Computed values

At the r2SCAN+rVV10 level, a surface O atom (bonded to 2 Ga, and to C of the adsorbate; 0.1 Å above the adsorbate-free surface's top heavy atom) beside intact adsorbed Mo(CO)6 on β-Ga2O3 (010) surface without adsorbates (surface coverage 0.73 nm⁻²) (remark: the surface is metastable, as it has a lower form) shows a shortest bond length O-Ga of 1.98 Å, a longest bond length O-Ga of 2.10 Å and a bond length O-C (to the adsorbate) of 1.34 Å.